{"formula": "V₂SiO₄", "sg": "#227", "xc": "r2SCAN", "largest atomic moment [μB]": 2.05, "magnetisation [T]": 0.00, "lead of parallel spins over the best other order [meV per magnetic atom]": -448}
{"formula": "GaSb₀.₈₁₂₅As₀.₁₈₇₅/AlAs interface, pseudomorphic on In₀.₃₆Ga₀.₆₄As(110)", "xc": "HSE06 + SOC", "electron barrier from the first layer into the second [eV]": 0.0781, "hole barrier from the first layer into the second [eV]": 1.31, "calculated first layer's gap [eV]": 0.487, "calculated second layer's gap [eV]": 1.87}
{"formula": "Fm-3m Ag(100) on Pm-3m ScF3(100)", "xc": "r²SCAN+rVV10", "remark": "this method failed a lab check: work of separation", "work of separation [J/m²]": 0.394}
{"formula": "Li₃NbO₄(110) covered by AlGaAs₂(100) [zincblende (110)]", "xc": "r²SCAN+rVV10", "work of separation [J/m²]": 0.793, "shortest distance across [Å]": 1.83, "interface dipole [eV]": 1.68}
{"formula": "ZnSe(110)/InGaN₂(100) [wurtzite (11-20)] interface, fit 2", "xc": "r²SCAN+rVV10 with HSE06 band edges", "valence offset (film less substrate) [eV]": 0.319, "conduction offset (film less substrate) [eV]": 1.07}
{"formula": "Er₂O₂Se(011̄1) covered by Pt₂Si(101)", "xc": "r²SCAN+rVV10", "remark": "this method failed a lab check: work of separation", "work of separation [J/m²]": 1.12}
{"formula": "V₂W₂Ru", "sg": "#139", "xc": "r2SCAN", "density [g/cm³]": 13.21, "energy above competing phases [meV/atom]": 34, "cohesive energy [eV/atom]": 6.51, "states at Fermi level [per eV per atom]": 0.66}
{"formula": "Nb₃Pt(110) covered by WC(101̄0)", "xc": "r²SCAN+rVV10", "work of separation [J/m²]": 5.48, "shortest distance across [Å]": 2.06, "contact potential [eV]": 1.31}
{"formula": "La₃Ti₄O₁₂", "sg": "#167", "xc": "r2SCAN", "strain at the best simple match to SrTiO3(111) that keeps its symmetry [%]": 0.1}
{"formula": "SrF₂(111)/hexagonal CuI(101̄0) interface", "xc": "r²SCAN+rVV10 with HSE06 band edges", "valence offset (film less substrate) [eV]": -4.67, "conduction offset (film less substrate) [eV]": 1.81}
{"formula": "HfTaNi₂Al₂", "sg": "#36", "xc": "r2SCAN", "bulk modulus [GPa]": 172}
{"formula": "Pt(100)/BaO(100)", "xc": "r²SCAN+rVV10 with HSE06 band edges", "remark": "this method failed a lab check: a barrier's change between two metals on one substrate", "electron barrier [eV]": 0.873, "hole barrier [eV]": 2.35}